Calculated properties

amorphous In-Zn oxide (In:Zn = 1:3), Zn atom (bonded to 4 O; 3.10 Å from the defect) at interstitial H (charge -1; as H on metal; nearest metals Zn at 1.5 Å, Zn at 1.8 Å, Zn at 2.1 Å, Zn at 2.7 Å and Zn at 3.1 Å) by r²SCAN (remark: such values missed their lab check; a learned potential made the glass; usually not the lowest form at this charge) => ⁶⁷Zn quadrupole coupling constant (C_Q) 14.0 MHz, quadrupole asymmetry parameter η 0.29
amorphous In-Zn oxide (In:Zn = 1:2), Zn atom (bonded to 4 O at 1.93 to 2.10 Å), defect-free, quenched sample 6 by LAK on r2SCAN geometries (remark: such values missed their lab check; a learned potential made the glass; the sign means little, as η is near 1) => ⁶⁷Zn quadrupole coupling constant (C_Q) 16.9 MHz
indium zinc oxide (amorphous, 1 In per 5 Zn), Zn atom (bonded to 4 O; to 5 O without the defect; 2.37 Å from the defect) at an O vacancy (charge +2; the missing O was bonded to 1 In and 3 Zn; nearest metals Zn at 2.4 Å, Zn at 2.5 Å, Zn at 2.7 Å, Zn at 3.1 Å and In at 3.1 Å) by r²SCAN (remark: such values missed their lab check; a learned potential made the glass; includes a lasting rearrangement of the glass) => ⁶⁷Zn quadrupole coupling constant (C_Q) 20.2 MHz, quadrupole asymmetry parameter η 0.86
gallium zinc oxide (amorphous, 1 Ga per 2 Zn), Zn atom (bonded to 4 O; to 3 O without the defect; 2.57 Å from the defect) at interstitial H (charge -1; as a hydroxyl; nearest metals Zn at 2.4 Å, Zn at 2.6 Å, Zn at 2.6 Å, Zn at 2.6 Å and Zn at 2.7 Å) by HSE06 on r2SCAN geometries (remark: such values missed their lab check; a learned potential made the glass; metals trap two of the electrons, and in HSE06 such forms are almost never as stable as charge +1; includes a lasting rearrangement of the glass) => ⁶⁷Zn quadrupole coupling constant (C_Q) -30.6 MHz
gallium zinc oxide (amorphous, 1 Ga per 1 Zn), Zn atom (bonded to 4 O; 3.24 Å from the defect) at an O vacancy holding one H (charge -1; as H on metal; the missing O was bonded to 1 Ga and 3 Zn; nearest metals Ga at 1.8 Å, Zn at 2.6 Å, Zn at 2.6 Å, Zn at 2.7 Å and Ga at 2.8 Å) by r²SCAN (remark: such values missed their lab check; a learned potential made the glass; metals trap two of the electrons; includes a lasting rearrangement of the glass; the sign means little, as η is near 1) => ⁶⁷Zn quadrupole coupling constant (C_Q) -15.4 MHz, quadrupole asymmetry parameter η 0.96
amorphous 1:3:6 indium-gallium-zinc oxide, Zn atom (bonded to 4 O; 3.07 Å from the defect) at interstitial H (charge -1; as H on metal; nearest metals Zn at 1.6 Å, Zn at 1.8 Å, Ga at 2.5 Å, Zn at 3.1 Å and Zn at 3.3 Å) by HSE06 on r2SCAN geometries (remark: such values missed their lab check; a learned potential made the glass; usually not the lowest form at this charge) => ⁶⁷Zn quadrupole coupling constant (C_Q) 23.9 MHz
amorphous In-Zn oxide (In:Zn = 2:1), Zn atom (bonded to 4 O; 3.57 Å from the defect) at an O vacancy (charge 0; the missing O was bonded to 3 In; nearest metals In at 1.6 Å, In at 2.0 Å, In at 2.1 Å, Zn at 3.6 Å and Zn at 3.6 Å) by r²SCAN (remark: such values missed their lab check; a learned potential made the glass; the sign means little, as η is near 1) => ⁶⁷Zn quadrupole coupling constant (C_Q) 20.1 MHz, quadrupole asymmetry parameter η 0.98